Simulation summary

| Formula | Space group | Case | Functional | Remark | Result |
|---|---|---|---|---|---|
| InGaZnO4 in a low-density amorphous state at 5.53 g/cm³ | - | Zn atom (bonded to 4 O at 1.93 to 2.04 Å), melt-quench model no. 8, without defects | r²SCAN | such values missed their lab check; a learned potential made the glass | C_Q(⁶⁷Zn) 17.7 MHz; quadrupolar asymmetry parameter η_Q 0.53 |
| Si at the (10-11)[1-210] symmetric tilt grain boundary in hcp Ru | - | substituting on the most compressed Ru site, one solute atom per 0.66 nm² | r²SCAN | this method missed its lab check | E_seg vs. substitutional solute in bulk Ru (E_seg < 0: segregation favored) -0.84 eV |
| gas-phase dissociation SeEtF → SeF + C2H5 | - | - | r2SCAN-D4//ωB97X-D3(BJ) | not checked against measurements | bond dissociation energy (BDE) at 0 K 2.52 eV |
| ZrVP | Pnma | r2SCAN-relaxed structure, b < a < c | HSE | - | specific Sharvin conductance, (111) plane 0.271 ×10¹⁵ S/m² |
| O-on-N defect in suspended monolayer β-ZrNCl | - | - | r2SCAN+rVV10 | - | lowest-energy charge state for a mid-gap Fermi level 1 e |
| columbium | Im-3m | carbon interstitial, energetically preferred site, surrounded by 6 Nb, C chemical potential set by diamond | r²SCAN | this method missed its lab check on heats of solution | dissolution energy neglecting zero-point vibrations -1.09 eV |
| the gas-phase reaction ZnCl(Me-amd) → Zn(Me-amd) + Cl | - | Me-amd: N,N'-dimethylacetamidinato | a collision-limit estimate on PBE0-D3(BJ) | not checked against measurements | log10 of an upper bound on the high-pressure rate constant in s⁻¹ at 200 °C -32.6; log10 of an upper bound on the high-pressure rate constant in s⁻¹ at 300 °C -24.0; log10 of an upper bound on the high-pressure rate constant in s⁻¹ at 400 °C -17.9 |
| beta-gallia | C2/m | oxygen self-interstitial, charge -1, spin 1/2, about Ci symmetry, nucleus: Ga with 4 O at 1.83 to 1.91 Å, 4.58 Å from the atom with the most spin, mean of 2 alike | r2SCAN on HSE06 geometries | this charge is never the stable one | e²qQ/h for ⁶⁹Ga 25.8 MHz; spin-up minus spin-down electron count in the atom's Voronoi cell 0.001 electrons |
| amorphous indium gallium zinc oxide with an atomic ratio of In:Ga:Zn = 4:2:3 | - | Ga atom (bonded to 5 O; 2.47 Å from the defect) at interstitial H (charge -1; as a hydroxyl; nearest metals Zn at 2.4 Å, Ga at 2.5 Å, Zn at 3.0 Å, In at 3.2 Å and Ga at 3.3 Å) | r²SCAN | not checked against measurements; a learned potential made the glass; it may ionize in a larger cell; metals trap two of the electrons, and in HSE06 such forms are almost never as stable as charge +1; includes a lasting rearrangement of the glass; without the cell's charged background, about 0.2 eV higher per unit of positive charge; with the core hole its sign may differ | initial-state Ga 1s binding energy relative to the average for gallium in the defect-free film 0.44 eV; Ga 1s BE shift (initial state only, same atom, defective minus pristine) 0.14 eV |
| α-AlF3 (01-12) surface with one additional AlF3 unit on it | - | reaction Al* + 3 F* + SiH4(g) → AlHF2(g) + SiH3F(g) at the added Al atom (originally bonded to 5 F), 1.92 nm² slab cell | RPBE//r2SCAN+rVV10 | r2SCAN+rVV10 missed its lab check on which materials etch | overall reaction energy, normalised to the number of atoms removed 2.27 eV |
| scandium-doped Hf0.25Zr0.75O2, monoclinic P21/c polymorph, 6.25% cation-site substitution, 1.56% of O sites vacant as compensation | - | zero stress, one Zr23Hf7Sc2O63 special quasirandom structure (SQS) | r2SCAN+rVV10 | - | ρ 6.624 g/cm3; effective IR-active phonon frequency 349 cm-1 |
| gas-phase reaction between RuOF4 and CH3 yielding RuOF3 and CH3F by abstraction | - | - | ωB97X-D3(BJ) | - | S(products) − S(reactants) at 298 K and 1 bar 40.1 J/(mol K); ΔZPE of reaction 14.4 kJ mol⁻¹ |
| amorphous InZnO_x (In/Zn = 1/1) | - | O atom (of those within 4 Å) whose 1s level changes most at an O vacancy (charge +2) | LAK on r2SCAN geometries | such values missed their lab check; a learned potential made the glass; some sites aren't minima in HSE06; some sites include a lasting rearrangement of the glass | absolute value of C_Q(¹⁷O), averaged over 16 sites 2.80 MHz; ¹⁷O C_Q magnitude (min of 16 sites) 1.47 MHz; maximum magnitude of the ¹⁷O quadrupolar coupling constant C_Q over 16 sites 6.02 MHz; variability (1 SD) in the magnitude of the ¹⁷O QCC (C_Q) across 16 sites 1.19 MHz; average absolute ¹⁷O quadrupole coupling constant C_Q for the 6 sites where O is bonded to 2 In and 2 Zn 2.48 MHz; average absolute ¹⁷O quadrupole coupling constant C_Q for the 4 sites where O is bonded to 3 In and 1 Zn 2.03 MHz |
| β-trisilicon tetranitride | - | substitutional gold impurity at the silicon site, total magnetization (μB): 0 for q = -1, 1 for q = -2, metastable minimum for q = -2 | HISS | the spin is unsure; this method missed its lab check | E(1-/2-) - E_VBM 2.67 eV; E_CBM - E(1-/2-) 3.96 eV |
| clean (111) facet of Cu | - | reaction Zr(NMe2)4 → C8H23N4Zr* + H* (by C-H scission; Zr(NMe2)4 = tetrakis(dimethylamido)zirconium) at a full inhibitor layer of butanethiol (bound by BuSH → C4H9S* + ½ H2; 6.1 per nm²), less one molecule per cell,, surface cell area 1.48 nm², p = 10 Pa | transition-state theory on r2SCAN+rVV10 | not checked against measurements; a product has no bond to the surface, and might desorb; with estimated vibrations | common logarithm of the rate coefficient for the reverse process (per second) at 250 °C -2.4 |
| isolated neutral V–Os diatomic system | - | unrestricted formalism, lowest electronic state obtained | scalar-relativistic r2SCAN | - | number of spin-up minus spin-down electrons with the atoms 0.7 Å apart 1; number of spin-up minus spin-down electrons with the atoms 0.8 Å apart 1; number of spin-up minus spin-down electrons with the atoms 0.9 Å apart 1; number of spin-up minus spin-down electrons with the atoms 1 Å apart 1; number of spin-up minus spin-down electrons with the atoms 1.1 Å apart 1; number of spin-up minus spin-down electrons with the atoms 1.2 Å apart 1 |
| aqueous scission of the hafnium–oxygen bond in Hf(OH)3-OHf(OH)3 (a molecular model for HfO2) by HF in the presence of H3O⁺ | - | reactants plus 3 explicit H2O, preformed etchant complex conc. 1 M, incoming group attaches to the metal first | LC-ωPBE-D3(BJ)/SMD//B3LYP-D4 | this method missed its lab check; the change with temperature is unreliable; the metal has fewer neighbors than in many solids, so may react far more easily than its film; the metal may hold too few waters; ωB97M-V's barriers on metals are below measured ones; forms with a further bridge, which can be much lower, were left out | log10 of the pseudo-first-order Eyring rate constant per bond in s⁻¹ at 80 °C and 1 mol/L preassociated etchant 2.4 |
| 4H-SiC(0001) with an adlayer of H | - | neutral O atom on C's site, A_cell = 0.98 nm² | HSE06-D3(BJ)//r2SCAN+rVV10 | r2SCAN+rVV10 missed its lab check; includes a rearrangement of the surface | segregation energy from the sixth atomic layer to the second atomic layer (negative if favourable) -0.86 eV; segregation energy from the sixth atomic layer to the fourth atomic layer (negative if favourable) -0.13 eV |
| 2H-MoSe2 (P63/mmc) with P on 2.08% of the Se sites (6.7×10²⁰ cm⁻³) | - | bulk layered crystal, periodic array of neutral dopants, at the undoped r2SCAN+rVV10 lattice, no spin-orbit coupling | LAK on r2SCAN+rVV10 geometries | the same calculation in HSE06 missed its lab check | rigid-band optical mass of the undoped host at the same hole density 0.992 m0; unscreened free-carrier plasma energy from rigid emptying of the undoped host's valence bands to the same hole concentration 0.967 eV |
| CH2CHCH* → CH2CHC* + H* on Ir(111) | - | - | optB88-vdW//rev-vdW-DF2 | not checked against measurements | surface reaction energy ΔE, each adsorbate in its own cell -0.16 eV |
| Hf–N bond cleavage in Hf(OH)3-NH2 (a cluster model of an oxidized hafnium nitride surface) by HF in aqueous solution | - | with 3 extra explicit water molecules and 1 M etchant, route where the new group first attaches to the metal | ωB97M-V/C-PCM//B3LYP-D4 | this method missed its lab check; the change with temperature is unreliable; the metal has fewer neighbors than in many solids, so may react far more easily than its film; the metal may hold too few waters; ωB97M-V's barriers on metals are below measured ones | log10(k_Eyring/s⁻¹) per bond at 80 °C with 1 mol/L etchant 2.6 |
| gas-phase dissociative ionization e⁻ + Ge(OH)(dmamp) → Ge(OH)⁺ + dmamp + 2 e⁻ | - | dmamp: 1-dimethylamino-2-methyl-2-propoxo | r2SCAN-D4//ωB97X-D3(BJ) | not checked against measurements | minimum energy thermochemically required for the reaction at 0 K 11.15 eV |
| gaseous Pt(CO)4 | - | name: tetracarbonylplatinum | PBE0-D3(BJ)//ωB97X-D3(BJ) | not checked against measurements | vertical ionization energy 9.27 eV; AEA (anion consists of loosely bound fragments) 0.80 eV; vertical detachment energy of the anion (weakly bound fragments) 1.57 eV |
| parallel bilayer of ZrS2 on H-MoTe2 midway between AbA BcA and AbA CaB stacking | - | stacking order: bottom → top, anions: uppercase, in-plane lattices: strained to match | HSE06-D3(BJ) on r2SCAN+rVV10 geometries | not checked against measurements | electrostatic potential difference (vacuum above minus vacuum below) -82.3 mV |